rev-vdW-DF2 predicts that Ge$_2$S$_2$SeTe (Pm, monoclinic) has a mean atomic volume of 23 Å³/atom. SevenNet-0 (machine-learned potential) gives CuIrS$_2$ (P2$_1$/m, monoclinic) a mean atomic volume of 19 Å³/atom. MACE-MPA-0 (machine-learned potential) gives MoCo$_2$Pt (I$\bar{4}$m2, tetragonal) a mean atomic volume of 13 Å³/atom. DFT-r2SCAN predicts that Sc$_2$Rh$_6$B (Fm$\bar{3}$m, cubic) has a mean atomic volume of 14 Å³/atom. DFT-HSE06 predicts that TlI3 (Pnma) has a mean atomic volume of 43 Å³/atom. MACE-MPA-0 (machine-learned potential) predicts that In$_6$Ga$_6$As$_{11}$P (Amm2, orthorhombic) has a mean atomic volume of 28 Å³/atom. DFT-r2SCAN predicts that Ag$_2$SnSe$_2$Te (Cmc2$_1$, orthorhombic) has a mean atomic volume of 30 Å³/atom. DFT-r2SCAN predicts that Cu4Mg2SiGeS8 (Amm2) has a mean atomic volume of 19 Å³/atom. DFT-PBEsol predicts that Mo$_3$RbSe$_3$ (#176) has a mean atomic volume of 24 Å³/atom. DFT-PBEsol gives Mg$_2$Cd$_2$Hg$_4$Te$_3$Se$_5$ (I4mm, tetragonal) a mean atomic volume of 24 Å³/atom. DFT-r2SCAN predicts that CuIn$_5$ (I4/mcm, tetragonal) has a mean atomic volume of 23 Å³/atom. mBEEF gives BaSr$_2$Zr$_2$PbO$_9$ (P3m1, trigonal) a mean atomic volume of 15 Å³/atom. DFT-PBEsol gives Ag$_3$CuIn (Pnma, orthorhombic) a mean atomic volume of 17 Å³/atom. PET-OMAD-S (machine-learned potential) predicts that Ta$_2$Nb$_7$ (C2/m, monoclinic) has a mean atomic volume of 18 Å³/atom. DFT-r2SCAN predicts that V$_7$WMo$_4$Pd$_4$ (I4mm, tetragonal) has a mean atomic volume of 14 Å³/atom. DFT-HSE06 gives TlAgMnSnBr$_6$ (R3, rhombohedral) a mean atomic volume of 32 Å³/atom. DFT-r2SCAN gives Zr$_4$CuC$_2$N (R$\bar{3}$m, rhombohedral) a mean atomic volume of 14 Å³/atom. PET-OMat-S (machine-learned potential) predicts that AlVNb$_2$O$_8$ (Cm, monoclinic) has a mean atomic volume of 13 Å³/atom. DFT-r2SCAN predicts that Ag$_2$Nb$_3$Se$_6$Te (Amm2, orthorhombic) has a mean atomic volume of 22 Å³/atom. DFT-PBEsol gives Pt$_5$In$_2$ (Cccm, orthorhombic) a mean atomic volume of 17 Å³/atom. DFT-r2SCAN gives MgLaYAl (F$\bar{4}$3m, cubic) a mean atomic volume of 27 Å³/atom. WC predicts that ordered Rb$_{0.5}$K$_{0.5}$N$_3$ (I422, tetragonal) has a mean atomic volume of 17 Å³/atom. DFT-PBEsol predicts that YZrB$_4$ (P6/mmm, hexagonal) has a mean atomic volume of 11 Å³/atom. DFT-HSE06 predicts that Al4Zr3O12 (R-3) has a mean atomic volume of 10 Å³/atom.